Calculated properties

According to HSE, a Sn-on-Ba substitution in rhombohedral BaTiO<sub>3</sub> (space group R3m, no. 160) has a Sn–O nearest-neighbour bond length for charge +2 of 2.03 Å, a distance of the Sn atom from the lattice site, charge +2 of 0.90 Å, a Sn–O nearest-neighbour bond length for charge 0 of 2.25 Å and a distance of the Sn atom from the lattice site, charge 0 of 0.49 Å.